{"formula": "InGaO3", "sg": "R3c", "xc": "PBEsol+D3(BJ)", "mixing energy relative to In2O3 and Ga2O3 in the R-3c structure [meV/atom]": 15.31}